Calculated properties

- Ga2Te5 (space group Pnnm, no. 58), (010) face: r2SCAN+rVV10 valence band maximum below the vacuum level 5.1 eV
- ScFe3Co4 (space group Im-3m, no. 229): DFT-r2SCAN volumetric mass density 7.60 g/cm³, formation energy with respect to competing phases 54 meV atom⁻¹, cohesive energy E_c 4.79 eV per atom, total DOS at the Fermi energy 0.26 per eV per atom
- HgCdTe2 (space group R3m): DFT-HSE06 calculated direct gap E_g^dir 0.53 eV, calculated E_g^SOC 0.23 eV
- ordered MgCd2GeTe1.5Se2.5 (space group P3m1, no. 156): DD-RSH-CAM with spin-orbit coupling calculated band gap 1.2 eV
- MgAlBO4 (space group Imma, no. 74): DFT-r2SCAN calculated band gap 5.7 eV
- Sr2PbNbO6 (space group P2_1/c, no. 14), (101) face: DFT-r2SCAN (remark: perhaps lowered by a distortion) E_surf 0.4 J/m2
- K3Cu5Se5 (space group C2221), wavelength: 633, thickness: 10: r2SCAN+rVV10 colour coordinate a* 17, b* component in CIE L*a*b* color space -12, chroma C* 21, solar absorptance of a flat surface 64 %, visible light transmittance of a film 10 nm thick 96 %, hyperbolic bandwidth 1.34 eV
- ScHf3N4 (space group Pm-3m, no. 221): DFT-r2SCAN mean atomic volume 11 Å³/atom
- Ti3V2O11 (space group C2/c, no. 15): r2SCAN+U with the gap of HSE06, with independent particles thin-film extinction coefficient (k) at λ = 248 nm 1.55, 248 nm refractive index (RI) of the film 3.03
- YHF (space group P4/nmm, no. 129): rev-vdW-DF2 mean atomic volume 13 Å³/atom
- MnO (space group F-43m, no. 216), temperature: 300, grain: 50: Boltzmann equation in PET-OMat, on a structure that the potential relaxed and DFT didn't relative coherence contribution to the lattice thermal conductivity at 300 K (BTE, machine-learned potential) 1.24 %, relative contribution of four-phonon processes to the scattering of heat-carrying modes at 300 K, from the Boltzmann transport equation with a machine-learned potential 14.1 %, phonon mean-free-path at a normalised accumulated thermal conductivity of 0.5 at 300 K (Peierls–Boltzmann equation, ML interatomic potential) 71.9 nm, a-axis lattice thermal conductivity at 300 K (BTE, machine-learned potential) 39.23 W/m·K, κ_lat along the b axis at 300 K from the phonon Boltzmann equation with a machine-learned potential 39.23 W/m·K, lattice thermal conductivity κ_L in the c direction at 300 K from the phonon BTE with a machine learning interatomic potential 39.23 W/m·K; vs experiment: MnO (Fm-3m): thermal conductivity = 0.1 W/(cm K), or 10 W/(m K) (single crystal, 310 K, Verneuil-grown, unannealed); MnO (manganosite, Fm-3m): thermal conductivity = 11.8 W/(m K) (298 K)
- ordered Hf0.5Zr0.5O2 (space group Pc, no. 7): DFT-HSE06 calculated direct gap E_g^dir 5.98 eV, volumetric mass density 8.24 g/cm³, formation energy with respect to competing phases 23 meV atom⁻¹
- Ba16NiZn2Si29 (space group Pmm2): r2SCAN+rVV10 mean atomic volume 25 Å³/atom
- Sr3Nb3Mo4Se14F3 (space group P-6): DFT-HSE06 calculated band gap 1.5 eV
- BiRu3IrTe3Se4 (space group R3): optB86b-vdW formation energy per atom -0.3 eV per atom
- RbIrTaO6 (space group Imm2, no. 44), (010) face: DFT-r2SCAN (remark: perhaps lowered by a distortion) E_surf 1.1 J/m2